Relaxed structures from a DFT study of N on Si's site next to Se on Si's site in Si (Fd-3m)

They can include metastable forms and reference structures, such as a clean host or a free molecule. Learned potentials proposed many of the starting structures, and made any amorphous part.

A periodic cell (NSeSi254, charge +1), relaxed in HSE06:
256
Lattice="-10.8781 10.8781 10.8781 10.8781 -10.8781 10.8781 10.8781 10.8781 -10.8781" pbc="T T T"
Si 10.888 8.169 -8.166
Si 9.534 6.815 -6.798
Si 5.453 5.483 -5.424
Si 8.16 8.171 -5.448
Si 5.439 10.881 -5.439
Si 9.545 4.093 -4.066
Si 14.96 4.081 -4.078
Si 6.812 6.826 -4.066
Si 12.245 6.796 -4.091
Si 9.515 9.526 -4.091
Si 6.799 12.241 -4.078
Si 4.134 4.139 -4.02
Si 5.453 2.735 -2.676
Si 16.32 2.722 -2.717
Si 8.158 5.439 -2.72
Si 13.595 5.44 -2.719
Si 2.711 5.465 -2.694
Si 10.86 8.141 -2.75
Si 5.429 8.171 -2.718
Si 8.159 10.877 -2.719
Si 5.441 13.601 -2.717
Si 12.245 4.068 -1.363
Si 9.513 6.794 -1.365
Si 14.95 6.803 -1.356
Si 6.787 9.526 -1.363
Si 12.209 9.49 -1.394
Si 4.076 12.242 -1.362
Si 9.522 12.231 -1.356
Si 4.079 1.36 -1.348
Si 9.534 1.361 -1.344
Si 6.812 4.093 -1.333
Si 4.08 6.815 -1.344
Si 10.888 -0.007 0.01
Si 2.711 2.721 0.004
Si 8.16 2.711 0.012
Si 13.603 2.715 0.002
Si 5.429 5.441 0.012
Si 10.86 5.409 -0.018
Si 8.128 8.141 -0.018
Si 13.549 8.143 -0.016
Si 2.712 8.169 0.01
Si 10.862 10.83 -0.016
Si 5.434 10.885 0.002
Si 2.716 13.617 -0.02
Si 17.681 1.362 1.35
Si 12.209 6.765 1.331
Si 9.484 9.49 1.331
Si 1.362 12.244 1.348
Si 4.081 14.962 1.35
Si 1.348 1.366 1.362
Si 6.796 1.353 1.365
Si 12.243 1.359 1.366
Si 4.072 4.077 1.365
Si 9.515 4.068 1.367
Si 14.957 4.081 1.361
Si 1.353 6.799 1.36
Si 6.787 6.796 1.367
Si 4.078 9.525 1.366
Si 6.799 12.238 1.361
Si 1.36 17.677 1.354
Si 2.723 0.004 2.717
Si 8.159 -0.006 2.723
Si 13.601 -0.002 2.723
Si 19.037 0.004 2.713
Si -0.02 2.739 2.717
Si 5.439 2.72 2.722
Si 10.88 2.715 2.726
Si 16.319 2.72 2.717
Si 2.713 5.44 2.723
Si 8.159 5.44 2.718
Si 13.588 5.44 2.71
Si 10.862 8.143 2.671
Si -0.006 8.159 2.722
Si 5.434 8.161 2.726
Si -2.719 10.884 2.725
Si 2.716 10.882 2.723
Si 8.159 10.869 2.71
Si 0.004 13.599 2.712
Si 5.439 13.6 2.716
Si -2.695 16.343 2.711
Si 2.723 16.318 2.713
Si 14.957 -4.067 4.079
Si 1.365 -1.354 4.078
Si 6.803 -1.369 4.081
Si 12.226 -1.357 4.085
Si 17.674 -1.354 4.072
Si -1.362 1.364 4.077
Si 4.08 1.361 4.081
Si 9.516 1.357 4.083
Si 14.958 1.362 4.08
Si 1.35 4.084 4.081
Si 6.799 4.081 4.082
Si 12.239 4.081 4.079
Si -1.377 6.81 4.08
Si 4.076 6.797 4.083
Si 9.522 6.803 4.072
Si 14.953 6.795 4.075
Si 1.362 9.507 4.085
Si 6.799 9.52 4.079
Si -1.348 12.238 4.079
Si 4.081 12.239 4.08
Si 9.514 12.234 4.075
Si -4.02 15.017 4.134
Si 1.365 14.955 4.072
Si 5.442 -5.436 5.441
Si 2.725 -2.717 5.434
Si 8.162 -2.73 5.444
Si 13.589 -2.715 5.44
Si 0.002 0.007 5.434
Si 5.441 -0.003 5.439
Si -2.717 2.723 5.441
Si 2.716 2.722 5.439
Si 8.161 2.722 5.442
Si 13.594 2.72 5.441
Si -0.011 5.443 5.444
Si 5.441 5.442 5.442
Si 16.314 5.438 5.436
Si 10.885 5.454 5.429
Si -2.745 8.172 5.437
Si 8.173 8.166 5.429
Si 0.004 10.87 5.44
Si 5.439 10.876 5.441
Si 2.721 13.598 5.439
Si 8.157 13.595 5.436
Si 0.012 16.319 5.43
Si 10.858 -0.002 5.458
Si 2.716 8.139 5.458
Si -5.342 10.905 5.536
Si -2.676 13.613 5.454
Si 12.252 6.881 6.715
Si 9.6 9.533 6.715
Si 6.795 -4.073 6.809
Si 12.232 -4.08 6.798
Si 4.079 -1.358 6.8
Si 9.486 -1.358 6.828
Si 14.95 -1.354 6.796
Si 1.361 1.36 6.8
Si 6.797 1.36 6.802
Si 12.228 1.362 6.803
Si -1.354 4.076 6.809
Si 4.079 4.078 6.802
Si 9.524 4.09 6.795
Si 14.957 4.083 6.797
Si -4.083 6.796 6.795
Si 1.361 6.767 6.828
Si 6.809 6.805 6.795
Si -1.361 9.514 6.798
Si 4.081 9.509 6.803
Si 1.365 12.231 6.796
Si 6.802 12.238 6.797
Si -4.02 12.293 6.858
Si 13.595 5.487 8.106
Si -5.441 8.172 8.134
Si 10.891 8.172 8.131
Si 8.206 10.876 8.106
Si 8.156 -5.437 8.16
Si 5.429 -2.712 8.173
Si 10.865 -2.72 8.163
Si 2.71 -0.009 8.159
Si 8.106 -0.002 8.206
Si 13.591 0.004 8.159
Si 0.007 2.71 8.173
Si 5.436 2.717 8.157
Si 10.867 2.725 8.162
Si -2.718 5.437 8.16
Si 2.717 5.387 8.206
Si 8.16 5.441 8.156
Si -0.001 8.146 8.163
Si 5.444 8.148 8.162
Si -8.153 10.884 8.159
Si -2.695 10.87 8.184
Si 2.723 10.872 8.159
Si 0.012 13.589 8.16
Si 6.795 -6.788 9.524
Si 12.232 -6.8 9.517
Si 9.499 -4.071 9.527
Si 12.232 -1.359 9.518
Si 4.075 1.356 9.514
Si 9.501 1.361 9.529
Si -4.069 4.076 9.524
Si 6.795 4.076 9.515
Si 12.239 4.109 9.486
Si -6.799 6.81 9.501
Si -1.352 6.78 9.527
Si 4.08 6.782 9.529
Si 9.526 6.807 9.499
Si -4.081 9.514 9.517
Si 1.36 9.513 9.518
Si 6.828 9.52 9.486
Si 4.083 12.236 9.516
Si 6.714 -1.345 9.6
Si 1.373 3.996 9.6
Si 8.162 -8.153 10.867
Si 5.429 -5.424 10.885
Si 10.865 -5.434 10.877
Si 8.13 -2.706 10.891
Si 10.872 0.003 10.878
Si -2.706 2.71 10.885
Si 8.133 2.718 10.891
Si -5.434 5.443 10.867
Si 0.012 5.412 10.891
Si 5.437 5.415 10.891
Si 10.877 5.444 10.865
Si -2.715 8.146 10.877
Si -8.157 8.159 10.872
Si 2.722 8.153 10.878
Si 8.163 8.158 10.865
Si -5.438 10.871 10.882
Si 5.458 10.876 10.859
Si 5.285 0 10.992
Si 2.719 2.566 10.992
Si 9.486 -6.769 12.239
Si 9.512 -1.358 12.239
Si 9.517 4.078 12.233
Si -4.05 6.767 12.239
Si 1.361 6.793 12.239
Si 6.797 6.798 12.233
Si -6.793 9.507 12.24
Si -1.361 9.513 12.238
Si 4.085 9.521 12.226
Si 9.517 9.519 12.232
Si 6.714 -3.997 12.252
Si 6.765 1.341 12.261
Si -1.278 3.996 12.252
Si 4.06 4.046 12.261
Si 3.704 -1.24 12.357
Si 1.479 0.985 12.357
N 2.327 -0.392 13.206
Si 8.106 -5.391 13.595
Si 5.285 -2.605 13.597
Si 0.113 2.566 13.597
Si 5.536 2.817 13.624
Si -2.672 5.387 13.595
Si 2.725 5.44 13.603
Si -5.421 8.139 13.595
Si 0 8.153 13.6
Si 5.44 8.163 13.59
Si 1.479 -1.24 14.583
Si 6.765 -1.336 14.938
Si 1.383 4.046 14.938
Si 6.797 -6.795 14.957
Se 4.149 1.43 15.027
Si -4.076 4.078 14.957
Si -6.795 6.797 14.955
Si -1.349 6.782 14.958
Si 2.719 -2.606 16.163
Si 0.113 0 16.163
Si 0.013 5.415 16.315
Si 2.746 2.817 16.414
Si 4.06 -1.336 17.643
Si 1.383 1.341 17.643
Si -1.363 4.076 17.674
Si 0.013 2.718 19.012
Si 1.361 -1.358 20.39
Si -1.349 1.361 20.379
Si 0 0.003 21.75

A periodic cell (NSeSi254, charge +1), relaxed in DD-r2SCAN (8.5% exact exchange):
256
Lattice="-10.8755 10.8755 10.8755 10.8755 -10.8755 10.8755 10.8755 10.8755 -10.8755" pbc="T T T"
Si 10.884 8.166 -8.163
Si 9.53 6.813 -6.796
Si 5.451 5.481 -5.423
Si 8.157 8.168 -5.447
Si 5.437 10.878 -5.437
Si 9.541 4.092 -4.065
Si 14.955 4.079 -4.077
Si 6.809 6.824 -4.065
Si 12.24 6.794 -4.089
Si 9.512 9.523 -4.089
Si 6.797 12.238 -4.077
Si 4.131 4.136 -4.02
Si 5.451 2.733 -2.676
Si 16.315 2.721 -2.716
Si 8.156 5.438 -2.719
Si 13.591 5.438 -2.718
Si 2.709 5.462 -2.694
Si 10.857 8.14 -2.748
Si 5.428 8.168 -2.717
Si 8.156 10.874 -2.718
Si 5.439 13.597 -2.716
Si 12.24 4.067 -1.363
Si 9.51 6.792 -1.364
Si 14.946 6.801 -1.355
Si 6.785 9.523 -1.363
Si 12.206 9.488 -1.392
Si 4.075 12.239 -1.362
Si 9.519 12.228 -1.355
Si 4.077 1.36 -1.348
Si 9.53 1.36 -1.344
Si 6.809 4.092 -1.333
Si 4.078 6.813 -1.344
Si 10.884 -0.007 0.01
Si 2.71 2.72 0.005
Si 8.157 2.71 0.012
Si 13.599 2.714 0.002
Si 5.428 5.44 0.012
Si 10.857 5.408 -0.017
Si 8.126 8.14 -0.017
Si 13.546 8.141 -0.015
Si 2.711 8.166 0.01
Si 10.859 10.829 -0.015
Si 5.432 10.882 0.002
Si 2.715 13.613 -0.019
Si 12.206 6.764 1.332
Si 9.482 9.488 1.332
Si 1.361 12.241 1.348
Si 1.347 1.365 1.362
Si 6.794 1.353 1.365
Si 12.239 1.358 1.365
Si 17.676 1.361 1.35
Si 4.07 4.076 1.365
Si 9.512 4.067 1.366
Si 14.952 4.079 1.361
Si 1.352 6.797 1.36
Si 6.785 6.794 1.366
Si 4.076 9.522 1.365
Si 6.797 12.235 1.361
Si 4.079 14.958 1.35
Si 1.359 17.672 1.354
Si 2.721 0.003 2.716
Si 8.156 -0.006 2.723
Si 13.596 -0.003 2.722
Si 19.032 0.003 2.713
Si -0.02 2.737 2.716
Si 5.437 2.719 2.721
Si 10.876 2.714 2.725
Si 16.314 2.719 2.716
Si 2.712 5.439 2.723
Si 8.156 5.438 2.717
Si 13.584 5.438 2.71
Si 10.859 8.141 2.672
Si -0.007 8.157 2.721
Si 5.432 8.159 2.725
Si -2.719 10.881 2.725
Si 2.715 10.879 2.722
Si 8.156 10.866 2.71
Si 0.003 13.596 2.711
Si 5.436 13.597 2.716
Si -2.696 16.338 2.71
Si 2.721 16.314 2.713
Si 14.953 -4.067 4.079
Si 1.364 -1.354 4.077
Si 6.8 -1.369 4.08
Si 12.222 -1.357 4.084
Si 17.669 -1.354 4.072
Si -1.363 1.364 4.076
Si 4.078 1.36 4.08
Si 9.513 1.357 4.083
Si 14.953 1.361 4.079
Si 1.349 4.083 4.08
Si 6.797 4.079 4.081
Si 12.235 4.079 4.078
Si -1.378 6.808 4.079
Si 4.075 6.795 4.083
Si 9.519 6.801 4.071
Si 14.949 6.794 4.075
Si 1.361 9.505 4.084
Si 6.797 9.518 4.078
Si -1.349 12.235 4.079
Si 4.079 12.236 4.079
Si 9.511 12.231 4.075
Si -4.022 15.012 4.132
Si 1.364 14.952 4.072
Si 5.44 -5.435 5.44
Si 2.724 -2.717 5.433
Si 8.159 -2.73 5.443
Si 13.586 -2.714 5.439
Si 0.001 0.006 5.433
Si 5.439 -0.003 5.438
Si -2.717 2.722 5.44
Si 2.715 2.721 5.438
Si 8.158 2.721 5.441
Si 13.59 2.719 5.44
Si -0.012 5.441 5.443
Si 5.439 5.44 5.441
Si 16.309 5.437 5.435
Si 10.881 5.452 5.428
Si -2.744 8.17 5.437
Si 8.17 8.164 5.428
Si 0.003 10.868 5.439
Si 5.436 10.873 5.44
Si 2.72 13.594 5.438
Si 8.155 13.591 5.435
Si 0.011 16.315 5.429
Si 10.855 -0.003 5.456
Si 2.715 8.138 5.456
Si -5.342 10.899 5.535
Si -2.677 13.609 5.452
Si 12.247 6.878 6.714
Si 9.596 9.53 6.714
Si 6.792 -4.073 6.807
Si 12.229 -4.079 6.797
Si 4.077 -1.358 6.798
Si 9.483 -1.358 6.826
Si 14.946 -1.354 6.795
Si 1.36 1.359 6.798
Si 6.794 1.359 6.801
Si 12.224 1.361 6.802
Si -1.355 4.075 6.807
Si 4.077 4.077 6.801
Si 9.521 4.088 6.794
Si 14.952 4.082 6.796
Si -4.083 6.794 6.794
Si 1.359 6.766 6.826
Si 6.806 6.803 6.794
Si -1.362 9.511 6.796
Si 4.079 9.507 6.802
Si 1.364 12.228 6.795
Si 6.8 12.235 6.796
Si -4.022 12.288 6.855
Si 13.591 5.485 8.105
Si -5.44 8.17 8.133
Si 10.887 8.169 8.129
Si 8.203 10.873 8.105
Si 8.153 -5.436 8.159
Si 5.426 -2.712 8.171
Si 10.861 -2.72 8.162
Si 2.709 -0.009 8.158
Si 8.103 -0.002 8.204
Si 13.587 0.003 8.158
Si 0.006 2.709 8.171
Si 5.434 2.716 8.156
Si 10.863 2.724 8.16
Si -2.718 5.435 8.159
Si 2.715 5.386 8.204
Si 8.157 5.44 8.154
Si -0.002 8.144 8.162
Si 5.441 8.146 8.16
Si -8.152 10.881 8.158
Si -2.696 10.867 8.181
Si 2.721 10.87 8.158
Si 0.011 13.585 8.159
Si 6.793 -6.787 9.522
Si 12.229 -6.798 9.515
Si 9.496 -4.07 9.525
Si 12.228 -1.359 9.516
Si 4.073 1.356 9.513
Si 9.498 1.36 9.527
Si -4.069 4.075 9.522
Si 6.793 4.075 9.513
Si 12.235 4.107 9.485
Si -6.798 6.808 9.499
Si -1.352 6.779 9.525
Si 4.078 6.78 9.527
Si 9.523 6.806 9.498
Si -4.08 9.511 9.515
Si 1.359 9.51 9.516
Si 6.825 9.517 9.485
Si 4.081 12.232 9.514
Si 6.713 -1.346 9.597
Si 1.372 3.995 9.597
Si 8.159 -8.152 10.865
Si 5.426 -5.424 10.883
Si 10.861 -5.433 10.875
Si 8.128 -2.706 10.888
Si 10.868 0.002 10.876
Si -2.706 2.709 10.883
Si 8.132 2.718 10.889
Si -5.434 5.441 10.865
Si 0.012 5.41 10.888
Si 5.435 5.414 10.889
Si 10.874 5.443 10.863
Si -2.715 8.144 10.875
Si -8.155 8.157 10.87
Si 2.72 8.15 10.876
Si 8.16 8.156 10.863
Si -5.438 10.868 10.88
Si 5.455 10.873 10.857
Si 5.284 0 10.989
Si 2.718 2.567 10.989
Si 9.483 -6.768 12.236
Si 6.713 -3.998 12.249
Si 9.509 -1.358 12.237
Si -1.28 3.995 12.249
Si 9.514 4.077 12.23
Si -4.051 6.766 12.236
Si 1.36 6.791 12.237
Si 6.795 6.796 12.23
Si -6.792 9.505 12.237
Si -1.361 9.51 12.236
Si 4.083 9.518 12.224
Si 9.514 9.517 12.229
Si 6.763 1.341 12.258
Si 4.059 4.046 12.258
Si 3.705 -1.241 12.354
Si 1.477 0.987 12.354
N 2.322 -0.396 13.199
Si 8.103 -5.391 13.592
Si 5.284 -2.606 13.595
Si 0.112 2.567 13.595
Si 5.534 2.816 13.619
Si -2.673 5.386 13.592
Si 2.724 5.439 13.6
Si -5.42 8.138 13.592
Si -0.001 8.15 13.597
Si 5.438 8.161 13.587
Si 1.477 -1.241 14.582
Si 6.763 -1.337 14.936
Si 1.381 4.046 14.936
Si 6.794 -6.793 14.954
Se 4.143 1.425 15.02
Si -4.076 4.077 14.954
Si -6.794 6.795 14.951
Si -1.35 6.78 14.954
Si 2.718 -2.606 16.161
Si 0.112 0 16.161
Si 0.012 5.414 16.312
Si 2.742 2.816 16.411
Si 4.059 -1.337 17.64
Si 1.381 1.341 17.64
Si -1.364 4.075 17.67
Si 0.012 2.718 19.009
Si 1.36 -1.358 20.386
Si -1.35 1.36 20.375
Si -0.001 0.002 21.745

A periodic cell (NSeSi254, charge +1), relaxed in r2SCAN:
256
Lattice="-10.8885 10.8885 10.8885 10.8885 -10.8885 10.8885 10.8885 10.8885 -10.8885" pbc="T T T"
Si 10.897 8.176 -8.173
Si 9.541 6.82 -6.804
Si 8.167 8.178 -5.453
Si 5.458 5.487 -5.43
Si 5.443 10.89 -5.444
Si 9.553 4.097 -4.07
Si 14.973 4.084 -4.082
Si 6.817 6.832 -4.069
Si 12.255 6.802 -4.094
Si 9.523 9.534 -4.094
Si 6.805 12.252 -4.082
Si 4.135 4.141 -4.025
Si 10.87 8.149 -2.751
Si 5.458 2.737 -2.679
Si 16.335 2.725 -2.719
Si 8.165 5.444 -2.722
Si 13.607 5.445 -2.722
Si 2.712 5.468 -2.698
Si 5.434 8.178 -2.72
Si 8.165 10.886 -2.722
Si 5.446 13.614 -2.719
Si 12.255 4.072 -1.364
Si 9.521 6.8 -1.366
Si 14.964 6.809 -1.357
Si 6.793 9.534 -1.364
Si 12.221 9.5 -1.394
Si 9.53 12.243 -1.357
Si 4.08 12.254 -1.363
Si 4.082 1.361 -1.35
Si 9.542 1.362 -1.345
Si 6.818 4.097 -1.335
Si 4.083 6.821 -1.345
Si 10.897 -0.007 0.01
Si 2.713 2.723 0.004
Si 8.167 2.713 0.012
Si 13.615 2.717 0.002
Si 5.434 5.446 0.012
Si 10.87 5.415 -0.017
Si 8.136 8.149 -0.017
Si 2.714 8.176 0.01
Si 13.562 8.151 -0.016
Si 10.871 10.841 -0.016
Si 5.438 10.894 0.002
Si 2.718 13.629 -0.019
Si 12.221 6.772 1.334
Si 9.493 9.5 1.334
Si 1.349 1.367 1.364
Si 6.802 1.354 1.367
Si 12.254 1.36 1.367
Si 17.697 1.363 1.352
Si 4.075 4.081 1.366
Si 9.523 4.072 1.368
Si 14.97 4.084 1.363
Si 1.354 6.805 1.362
Si 6.793 6.802 1.368
Si 4.081 9.533 1.367
Si 6.805 12.249 1.363
Si 1.362 12.256 1.35
Si 4.084 14.976 1.352
Si 1.36 17.693 1.356
Si 2.724 0.003 2.72
Si 8.166 -0.006 2.726
Si 13.613 -0.003 2.725
Si 19.055 0.003 2.716
Si -0.02 2.741 2.72
Si 5.443 2.722 2.724
Si 10.889 2.718 2.728
Si 16.334 2.722 2.72
Si 2.715 5.445 2.726
Si 8.166 5.445 2.72
Si 13.6 5.445 2.713
Si -0.007 8.167 2.725
Si 5.438 8.169 2.728
Si 10.872 8.151 2.675
Si -2.722 10.894 2.728
Si 2.718 10.892 2.725
Si 8.166 10.879 2.713
Si 0.003 13.612 2.715
Si 5.443 13.613 2.72
Si 2.725 16.334 2.716
Si -2.699 16.357 2.714
Si 14.971 -4.072 4.084
Si 1.365 -1.356 4.082
Si 6.809 -1.37 4.085
Si 12.237 -1.359 4.089
Si 17.691 -1.356 4.077
Si -1.365 1.365 4.081
Si 4.083 1.362 4.085
Si 9.524 1.359 4.088
Si 14.971 1.362 4.084
Si 1.351 4.088 4.085
Si 6.805 4.084 4.086
Si 12.25 4.084 4.083
Si -1.379 6.816 4.084
Si 4.08 6.803 4.088
Si 9.53 6.809 4.076
Si 14.967 6.802 4.079
Si 1.362 9.516 4.089
Si 6.805 9.529 4.083
Si -1.351 12.25 4.084
Si 9.523 12.246 4.079
Si 4.083 12.25 4.084
Si -4.027 15.029 4.137
Si 1.365 14.969 4.077
Si 5.446 -5.442 5.447
Si 2.727 -2.72 5.44
Si 8.169 -2.733 5.449
Si 13.602 -2.718 5.446
Si 0.001 0.006 5.44
Si 5.446 -0.003 5.444
Si -2.721 2.725 5.447
Si 2.718 2.725 5.444
Si 8.168 2.725 5.447
Si 13.607 2.722 5.447
Si -0.012 5.448 5.449
Si 5.446 5.447 5.447
Si 16.328 5.443 5.441
Si 10.894 5.458 5.434
Si -2.747 8.179 5.443
Si 8.179 8.173 5.434
Si 0.003 10.881 5.446
Si 5.443 10.886 5.447
Si 2.723 13.611 5.445
Si 8.164 13.608 5.441
Si 0.011 16.335 5.436
Si 10.868 -0.003 5.463
Si 2.718 8.147 5.463
Si -5.347 10.911 5.543
Si -2.68 13.625 5.459
Si 12.262 6.886 6.723
Si 9.607 9.541 6.723
Si 6.801 -4.077 6.815
Si 12.243 -4.084 6.805
Si 4.082 -1.359 6.806
Si 9.495 -1.36 6.834
Si 14.964 -1.356 6.803
Si 1.362 1.361 6.806
Si 6.802 1.361 6.809
Si 12.239 1.363 6.81
Si -1.357 4.08 6.815
Si 4.082 4.081 6.809
Si 9.532 4.093 6.802
Si 14.97 4.087 6.804
Si -4.087 6.802 6.803
Si 1.361 6.774 6.834
Si 6.814 6.811 6.802
Si -1.363 9.522 6.805
Si 4.084 9.518 6.81
Si 1.365 12.243 6.803
Si 6.808 12.249 6.804
Si -4.027 12.303 6.863
Si 13.607 5.491 8.115
Si -5.447 8.179 8.143
Si 10.9 8.179 8.139
Si 8.212 10.886 8.115
Si 8.163 -5.442 8.168
Si 5.433 -2.715 8.181
Si 10.874 -2.723 8.172
Si 2.712 -0.009 8.167
Si 8.113 -0.002 8.213
Si 13.604 0.003 8.168
Si 0.006 2.712 8.181
Si 5.44 2.719 8.166
Si 10.876 2.727 8.17
Si -2.721 5.442 8.168
Si 2.719 5.392 8.213
Si 8.167 5.446 8.164
Si -0.002 8.153 8.172
Si 5.448 8.155 8.17
Si -8.161 10.894 8.167
Si -2.699 10.88 8.191
Si 2.724 10.883 8.168
Si 0.011 13.602 8.169
Si 6.801 -6.795 9.533
Si 12.243 -6.806 9.527
Si 9.508 -4.075 9.536
Si 12.243 -1.361 9.527
Si 4.078 1.357 9.524
Si 9.509 1.361 9.538
Si -4.074 4.08 9.533
Si 6.801 4.08 9.524
Si 12.249 4.112 9.496
Si -6.806 6.816 9.511
Si -1.354 6.787 9.536
Si 4.082 6.788 9.538
Si 9.535 6.814 9.509
Si -4.085 9.522 9.527
Si 1.361 9.522 9.527
Si 6.833 9.528 9.496
Si 4.086 12.247 9.525
Si 6.721 -1.348 9.608
Si 1.373 4 9.608
Si 8.168 -8.161 10.878
Si 5.433 -5.43 10.896
Si 10.874 -5.439 10.888
Si 8.138 -2.709 10.901
Si 10.881 0.002 10.889
Si -2.709 2.712 10.896
Si 8.142 2.721 10.901
Si -5.44 5.447 10.878
Si 0.012 5.417 10.901
Si 5.442 5.421 10.901
Si 10.887 5.449 10.876
Si -8.165 8.167 10.883
Si -2.718 8.153 10.888
Si 2.723 8.16 10.889
Si 8.17 8.166 10.876
Si -5.444 10.881 10.893
Si 5.461 10.886 10.87
Si 5.291 0 11.002
Si 2.721 2.571 11.002
Si 9.526 4.082 12.245
Si 6.803 6.805 12.245
Si 4.088 9.53 12.238
Si 9.526 9.528 12.244
Si 9.495 -6.777 12.251
Si 6.721 -4.003 12.263
Si 9.52 -1.359 12.251
Si 6.772 1.343 12.272
Si -1.282 4 12.263
Si 4.064 4.051 12.272
Si -4.056 6.774 12.251
Si 1.361 6.799 12.251
Si -6.8 9.516 12.252
Si -1.363 9.522 12.25
Si 3.711 -1.243 12.367
Si 1.477 0.99 12.367
N 2.323 -0.397 13.213
Si 8.113 -5.397 13.608
Si 5.291 -2.609 13.611
Si 0.112 2.571 13.611
Si 5.541 2.82 13.634
Si -2.676 5.392 13.608
Si 2.727 5.445 13.617
Si -5.427 8.148 13.608
Si -0.001 8.16 13.613
Si 5.444 8.171 13.603
Si 1.478 -1.243 14.601
Si 6.802 -6.802 14.972
Si 6.772 -1.339 14.954
Se 4.144 1.422 15.034
Si -4.081 4.082 14.972
Si 1.382 4.051 14.954
Si -6.802 6.803 14.969
Si -1.352 6.788 14.972
Si 2.721 -2.609 16.181
Si 0.112 0 16.181
Si 0.012 5.421 16.332
Si 2.743 2.82 16.431
Si 4.064 -1.339 17.662
Si 1.382 1.343 17.662
Si -1.366 4.08 17.691
Si 0.011 2.721 19.032
Si 1.362 -1.359 20.41
Si -1.352 1.361 20.399
Si -0.001 0.002 21.771
